Simulation summary

r²SCAN+rVV10 predicts that one CH4 molecule in SiOCN glass (H atomic fraction 11%, model stoichiometry Si40O40N18C10H14) (at rest in the lowest-energy site of one cell, centered 2.76 Å from the nearest atom of the pristine glass, shortest H–H contact 2.24 Å) (remark: the glass is a bond-switching model) has a Bader charge of the molecule of 0.00 e, a longest bond length in the molecule of 1.094 Å, a largest displacement of an atom of the glass of 0.27 Å and a strain energy of the glass of 0.00 eV.
r2SCAN meta-GGA gives Ag2ScAl (Fm-3m) (r2SCAN structure) a mean Fermi velocity of 6.78 ×10⁵ m/s.